Computed values

When a silicon-on-gallium substitution (site 1 of 4) in monoclinic Ga4P3As [Pm] (1/16 substitution) is calculated with AM05, the theoretical largest gap near EF is 0.356 eV and the theoretical highest occupied to lowest unoccupied eigenvalue gap is 0.000 eV. In the lab, GaP0.75As0.25 (alloy, F-43m) shows a band gap of 2.12 eV (300 K, indirect, single-crystal epitaxial film, optical measurement). When an antimony-on-aluminum substitution in orthorhombic MgAl2O4 [Cmcm] (1/12 substitution) is calculated with PBEsol, the substitution energy E_sub is 7.53 eV. When a neutral aluminum antisite on the antimony site (site 4 of 4) in orthorhombic In7AlSb8 [Amm2] (pure-element reservoirs, 32-atom supercell) is calculated with LDA (remark: doubtful: it includes the strain energy of another functional's geometry), the ΔEf is 1.85 eV. When a cadmium-on-nickel substitution in D019 Ni3Sn (1/18 substitution) is calculated with HSE06, the substitution energy E_sub is 0.81 eV. When monoclinic Ca2IrRhO6 [C2/m] is calculated with vdW-DF-C09, the mean density of states in a window of roughly ±0.4 eV centred on EF is 0.555 states/eV per atom and the largest single-site spin moment (m_max) is 0.002 μB. When an antimony-on-tellurium substitution (next to 3 Ti) in trigonal TiPtTe4 [P-3m1] (1/16 substitution) is calculated with r²SCAN (remark: doubtful: it includes the strain energy of another functional's geometry), the substitution energy E_sub is 0.95 eV. When an iridium-on-yttrium substitution in triclinic Y2C3N6 [P-1] (1/6 substitution) is calculated with SG4, the substitution energy E_sub is 8.31 eV. We ran r²SCAN on tetragonal MnCuZn6 [P4/mmm] and found that its lattice parameter along the a axis is 3.937 Å and its cell parameter along the c axis is 6.978 Å. We ran r²SCAN on a neutral silicon monovacancy in hexagonal Mg2RhSi [P6_3/mmc] (calculated in a cell of 32 atoms) (remark: doubtful) and found that its mean density of states in a window of roughly ±0.4 eV centred on EF is 0.293 states/eV per atom. We ran optPBE-vdW on the (10-10) surface of W3Mo3Al2 [R32] (10.1 Å film) (remark: doubtful: it includes the strain energy of another functional's geometry) and found that its surface energy is 2.97 J/m2. We ran PET-OMAD-S (machine-learned potential) on orthorhombic HfPdSi (001) [Pnma] (film thickness 7.5 Å) and found that its surface energy is 2.36 J/m2. When rhombohedral ZnIn4P4S [R3m] is calculated with PBEsol, the volume per atom is 24.3 Å³ per atom.